Zr6PtPb2 in P-62m / r2SCAN meta-GGA / formation enthalpy -0.51 eV/atom
Zn2Ni3O8 in P63mc / r²SCAN+U+rVV10 / formation enthalpy -1.01 eV/atom
carbon disulphide (CS2) in I-42d / HSE06 hybrid DFT / formation enthalpy 0.58 eV/atom
Na2ZnSiS4 in Pc / r²SCAN+rVV10 / formation enthalpy -1.11 eV/atom
MgCdSi2As4 in I-4 / r2SCAN meta-GGA / formation enthalpy -0.31 eV/atom
Cs2WSe2S2 in Pnma / r2SCAN meta-GGA / formation enthalpy -1.14 eV/atom
Hf2Zr3Ga3 in P63/mcm / GGA-PBEsol / formation enthalpy -0.52 eV/atom
InGa2Al10Sb11As2 in C2 / r2SCAN meta-GGA / formation enthalpy -0.30 eV/atom
Sr3As4 in Fdd2 / HSE06 hybrid DFT / formation enthalpy -1.06 eV/atom
Ba2SrTeO6 in C2/m / HSE06 hybrid DFT / formation enthalpy -2.37 eV/atom
PrScO3 in Pnma / r2SCAN meta-GGA / formation enthalpy -3.79 eV/atom
CuBe3GaO5 in P3m1 / r2SCAN meta-GGA / formation enthalpy -2.33 eV/atom
InS9 in P-3 / HSEsol / formation enthalpy -0.08 eV/atom
WAl2C2 in P-6m2 / HSE06 hybrid DFT / formation enthalpy -0.06 eV/atom
BaIr2As2 in I4/mmm / r2SCAN meta-GGA / formation enthalpy -0.75 eV/atom
Pd6PH2 in P2221 / r2SCAN meta-GGA / formation enthalpy -0.26 eV/atom
HfZrO in Cmmm / r2SCAN meta-GGA / formation enthalpy -1.86 eV/atom
Y5Ru2Bi in I4/mcm / r2SCAN meta-GGA / formation enthalpy -0.51 eV/atom
LiNbTcN3 in P63mc / r2SCAN meta-GGA / formation enthalpy -0.66 eV/atom
InGa4N5 in Cmc21 / HSE06 hybrid DFT / formation enthalpy -0.41 eV/atom
Cu3Ta7O19 in P-1 / r²SCAN+U / formation enthalpy -2.77 eV/atom
Ca3Cu2Zn2Sb4 in P-3m1 / r2SCAN meta-GGA / formation enthalpy -0.69 eV/atom
NaCoGe2O6 in C2/m / r2SCAN meta-GGA / formation enthalpy -1.75 eV/atom
Ba4MgTiNb2O12 in R-3m / r2SCAN meta-GGA / formation enthalpy -3.26 eV/atom
NaPt3P in P4/nmm / GGA-PBEsol / formation enthalpy -0.44 eV/atom
Li2TiS3 in C2/c / r2SCAN meta-GGA / formation enthalpy -1.55 eV/atom
Au5Sb2 in R-3m / rev-vdW-DF2 / formation enthalpy 0.04 eV/atom
Tl3MoF6 in I4/m / r2SCAN meta-GGA / formation enthalpy -2.21 eV/atom
In3GaO6 in R-3 / HSE06 hybrid DFT / formation enthalpy -1.69 eV/atom
TiW18O38 in P3 / r²SCAN+U / formation enthalpy -1.97 eV/atom
KBaMn3GaAs4 in P2 / r2SCAN meta-GGA / formation enthalpy -0.77 eV/atom
AgZn2Al in P-6m2 / r2SCAN meta-GGA / formation enthalpy 0.01 eV/atom